crystal  symmetry  case  functional  remark  result
amorphous phase of In-Ga-Zn-O with 2:3:1 cation stoichiometry  -  In atom (bonded to 6 O at 2.11 to 2.43 Å), defect-free, melt-quenched sample 8  r2SCAN meta-GGA  such values missed their lab check, which had only other elements; a learned potential made the glass  ¹¹⁵In NMR quadrupolar coupling parameter C_Q -188 MHz; asymmetry parameter η of the electric field gradient tensor 0.87
polar o-phase of ZrO2 (Pca2₁)  -  (101) epitaxial film, -1% biaxial strain, polarization reversal of 32 formula units along the lowest path found without constraints  HSE06 on r2SCAN+rVV10 geometries  -  calculated bandgap energy (at the transition state) 5.92 eV
cubic cobalt disilicide  Fm-3m  (111) cleavage with Ta replacing Co atoms at the fracture plane, CaF2-type structure, Ta areal density 2.05 nm⁻² or 1 per 4 in-plane primitive cells, neutral supercell, cut between layers spaced 1.53 Å, Si outermost on both faces  PBEsol on rescaled r2SCAN geometries  not checked against measurements  relaxed ΔW_sep per Ta atom (bulk-to-surface E_seg, negative if embrittling) -1.05 eV; relative change in relaxed cleavage energy compared with the pristine crystal -10.0 %; relaxed work of separation W_sep (both surfaces combined) 3.08 J/m²
gaseous Se(SMe)2  -  name: bis(methanethiolato)selenium  binary-encounter-Bethe (BEB) theory on G0W0 levels//ωB97X-D3(BJ)  not checked against measurements  total electron-impact ionization cross section at 10 eV 0.594 Å²; total electron-impact ionization cross section at 12 eV 1.94 Å²; total electron-impact ionization cross section at 15 eV 4.52 Å²; total electron-impact ionization cross section at 20 eV 9.06 Å²; total electron-impact ionization cross section at 30 eV 14.9 Å²; total electron-impact ionization cross section at 50 eV 18.8 Å²
reaction Ir(C2H4)2(Cp)* → Ir(cyclo[CCHCHCHCH])(C2H4)2* + H* on Ir(111)  -  -  harmonic transition-state theory on r2SCAN+rVV10//rev-vdW-DF2  the same calculation in rev-vdW-DF2 missed its lab check on barriers; an adsorbate's ring lies on the surface, and has nearly left its metal; the barrier may be too low, as DFT didn't follow the whole path; no saddle, as the path falls straight to the products  common logarithm of the rate constant of the back reaction in s⁻¹ per site, at 300 °C and unit coverages -14.6
gas-phase reaction HfI(OMe)3 → Hf(OMe)3 + I  -  -  PBE0-D3(BJ)  not checked against measurements  ΔrS(298 K, 1 bar) 151 J/(mol K)
amorphous phase of In-Ga-Zn-O with 1:3:2 cation stoichiometry  -  In atom (with a share of the trapped electrons; neighbours O at 2.09, 2.13 and 2.19 Å; nearest metal Zn at 2.59 Å; 1.83 Å from the defect) at an O vacancy (charge 0; the missing O was bonded to 2 In, 1 Ga and 1 Zn; nearest metals In at 1.8 Å, Zn at 1.9 Å, In at 2.3 Å, Zn at 3.2 Å and Ga at 3.2 Å)  LAK on r2SCAN geometries  such values missed their lab check, which had only other elements; a learned potential made the glass; includes a lasting rearrangement of the glass; the sign means little, as η is near 1  ¹¹⁵In NMR quadrupolar coupling parameter C_Q 326 MHz; asymmetry parameter η of the electric field gradient tensor 0.96
amorphous phase of In-Ga-Zn-O with 4:1:1 cation stoichiometry  -  In atom (bonded to 5 O; 2.64 Å from the defect) at an O vacancy (charge +2; the missing O was bonded to 2 In and 1 Zn; nearest metals In at 2.3 Å, Zn at 2.4 Å, In at 2.6 Å, Zn at 2.9 Å and In at 3.1 Å)  HSE06 on r2SCAN geometries  such values missed their lab check, which had only other elements; a learned potential made the glass  ¹¹⁵In NMR quadrupolar coupling parameter C_Q -310 MHz
ordered Hf0.5Zr0.5O2  Pc  F(O)-W(Hf) pair, polar orthorhombic phase, Hf and Zr in alternate (001) planes, charge -1, spin 1, on the O site with 2 Hf and 1 Zr at a mean 2.11 Å, about C1 symmetry, nucleus: Zr with 7 O at 2.04 to 2.28 Å, 3.39 Å from the atom with the most spin  DD-PBE0 on HSE06 geometries  -  spin density integrated over the atom's Voronoi cell 0.010 electrons
siloxane-bridged (0001) face of α-quartz SiO2, starting bare, with an added HCl loading of 3.5 per nm²  -  recoil ejection of H from the surface, outermost H atom with 1 H-O bond to the surface, 5.906 eV recoil along the outward surface normal, 1.44 nm² cell, 0 K, single trajectory  r2SCAN molecular dynamics  -  vertical rise Δz of H at 1.73 fs 0.53 Å; vertical rise Δz of H at 4.29 fs 1.03 Å; vertical rise Δz of H at 9.49 fs 1.55 Å; vertical rise Δz of H at 16.7 fs 2.07 Å; vertical rise Δz of H at 23.25 fs 2.52 Å
product complex for the gas-phase ligand-exchange reaction NbH3F2 + AlH3 → NbH4F + AlH2F  -  total electron spin 0  PBE0-D3(BJ)//ωB97X-D3(BJ)  not checked against measurements  ΔH_298 with respect to the isolated reactants -151.5 kJ mol⁻¹
trigonal divanadium nitride  P-31m  Na(V) center  RPBE on r2SCAN geometries  not checked against measurements  solution energy of Na relative to bulk Na and bulk V 3.44 eV